Crystal & System & Method & Remark & Result \\
\hline
gas-phase reaction TiCp2Me2 + H2 → TiCp2HMe + CH4 & - & ωB97M(2)//ωB97M-V & not checked against measurements & activation enthalpy at 298 K (one step, from separated reactants) 85.8 kJ/mol \\
rhombohedral diantimony tritelluride & Ru(Sb) & HSE06 + a hydrogenic model with r2SCAN's band mass & an unsure finite-size correction; spin-orbit coupling matters here, and is left out; less sure for a partly filled d or f shell; this method missed its lab check & transition level above valence band (0/-1) 0.00 eV; transition level below conduction band (0/-1) 0.43 eV \\
La–Ga co-doped polar o-phase ZrO2 (Pca2_1) with La on 3.12% and Ga on 3.12% of cation sites, compensated by vacancies on 1.56% of O sites & σ = 0, single SQS configuration, Zr30LaGaO63 & DFT-LDA & not checked against measurements & lattice constant a 5.216 Å; lattice constant b 5.007 Å; lattice constant c 5.050 Å \\
amorphous InGaZnO4 of low density (4.75 g/cm³) & In atom (bonded to 5 O at 2.10 to 2.26 Å), defect-free, quenched sample 1 & LAK on r2SCAN geometries & such values missed their lab check, which had only other elements; a learned potential made the glass & quadrupole coupling C_Q of ¹¹⁵In 242 MHz \\
amorphous Al2O3 surface bearing 7.2 OH groups per nm² & (1-ethyl-1,4-cyclohexadiene)(ethylbenzene)ruthenium adsorbed, 1.11 nm² of surface per supercell & HSE06-D3(BJ)//r2SCAN+rVV10 & not checked against measurements; one patch of a glass that a learned potential made; the slab has a lower form & molecular adsorption energy (negative if bound) -1.36 eV \\
SiO2 on (11-20) 4H-SiC & added F atom (bonded to 1 Si at 1.58 Å; 0.6 Å into the amorphous SiO2 from the interface) at a Si dangling bond (backed by three C) with added F (charge +1; spin moment 1 μB; at the interface) in a stack & HSE06 hybrid DFT & one small model of the interface; includes a wider rearrangement of the stack & intrinsic-atomic-orbital (IAO) charge of F (ground state) -0.51 e \\
bare TiN(100) surface & ordered monolayer of the amine C6H7N (R-NH2 → RNH2*, R = phenyl), surface density 3.74 molecules per nm², 1 in each cell & rev-vdW-DF2 & this kind of calculation missed its lab check; such tilts were far too large & tilt of the tails from the surface normal 44 degrees \\
extra Bi atom in amorphous fluorosilicate glass (SiOF) with 7% F & defect charge +1, E_F at mid-gap, mean over cells (lowest-energy site in each) & HSE06 on r2SCAN geometries & not checked against measurements; the glass is a bond-switching model & solution energy (against a free Bi atom) 0.28 eV \\